First-principles data

Q: What does hybrid DFT (HSE06) give for a slab cut parallel to the (101̄0) plane of Al₃PdIr₂Zr₃ (about 12 Å thick (on the ordered crystal's own axes), with Ta for the outermost Zr)?
A: The electron work function is 4.62 eV.

Task: estimate the vdW-DF2 result for the (100) surface of orthorhombic Ag₅Pd [No. 65] (4.0 Å film).
Answer: electron work function 4.99 eV

Task: estimate the DFT (PBEsol) result for a slab cut parallel to the (001) plane of In₂Zr (about 14 Å thick, with Zn for the outermost In).
Answer: electron work function 3.83 eV

Task: estimate the hybrid DFT (HSE06) result for the (101̄0) surface of hexagonal GaIrSc [No. 189] (6.1 Å film).
Answer: electron work function 3.62 eV

Q: What does HSE03+SOC give for the (110) surface of tetragonal In₂ZnLa₃ [No. 123] (10.6 Å film)?
A: The electron work function is 2.98 eV.

Q: What does DFT (PBEsol) give for the (110) surface of Pb3Sn3SeTe5 [P2/m] (3.9 Å film)?
A: The electron work function is 4.12 eV.

Q: What does hybrid DFT (HSE06) give for the (112̄0) surface of rhombohedral NbCaO₃ [No. 161] (8.3 Å film)?
A: The electron work function is 3.09 eV.

Q: What does DFT (PBEsol) give for a (0001) film of Mg3La (about 8 Å thick, with Sc for the outermost La)?
A: The electron work function is 3.65 eV.

Task: estimate the DFT (r2SCAN) result for an O_N center in a sheet of zirconium nitride chloride (1 in 8) (remark: doubtful).
Answer: electron work function 4.05 eV

Task: estimate the MS-B86bl result for the (100) surface of tetragonal In₃Zr [No. 139] (8.4 Å film).
Answer: electron work function 4.02 eV

Q: What does DFT (r2SCAN) give for the (10-11) surface of BaCu4P2 [R-3m] (6.9 Å film) (remark: doubtful: the cells may differ in a second way, such as a distortion that only some of them made, so their differences needn't come from the stated change)?
A: The electron work function is 1.43 eV.

Q: What does SCAN+rVV10 give for the (110) surface of tetragonal Zr₃Te [No. 123] (10.5 Å film)?
A: The electron work function is 3.85 eV.

Task: estimate the HISS result for the (110) surface of Co2ZnGe [P4/mmm] (4.0 Å film) (remark: doubtful).
Answer: electron work function 4.53 eV

Q: What does BEEF-vdW give for the (001) surface of CoPd2 [Immm] (4.0 Å film)?
A: The electron work function is 4.78 eV.

Task: estimate the DFT (PBEsol) result for the (010) surface of monoclinic Si₂CGe [No. 12] (5.3 Å film).
Answer: electron work function 4.60 eV

Q: What does mTASK give for the (110) surface of RhSn4 [Ccce] (11.1 Å film)?
A: The electron work function is 3.87 eV.

Q: What does rMS-RPBEl give for the (001) surface of monoclinic Pd₂Pt₄V [No. 12] (12.2 Å film)?
A: The electron work function is 5.05 eV.

Task: estimate the DFT (r2SCAN) result for the (100) surface of orthorhombic CuLa₃ [No. 62] (3.5 Å film).
Answer: electron work function 2.69 eV

Q: What does rMS-RPBEl give for the (101̄0) surface of hexagonal Ir₃HfCa₂ [No. 194] (14.7 Å film)?
A: The electron work function is 3.04 eV.

Task: estimate the vdW-DF-cx result for a slab cut parallel to the (112̄0) plane of GaNi₂Y (about 12 Å thick (on the ordered crystal's own axes)).
Answer: electron work function 4.24 eV

Q: What does hybrid DFT (HSE06) give for the (100) surface of tetragonal InPt₂La₂ [No. 127] (11.8 Å film)?
A: The electron work function is 2.63 eV.

Task: estimate the HSE06+D3(BJ) result for a 2D form of hexagonal tantalum ditelluride [No. 187] (2 layers).
Answer: electron work function 5.11 eV

Q: What does PBEsol+SOC give for the (100) surface of tetragonal InZn₂Au₂ [No. 127] (11.7 Å film)?
A: The electron work function is 4.62 eV.

Q: What does HSE12 give for a slab cut parallel to the (101̄0) plane of CuPt₂SrSi₂ (about 11 Å thick (on the ordered crystal's own axes), with Ni for the outermost Pt) (remark: doubtful)?
A: The electron work function is 4.30 eV.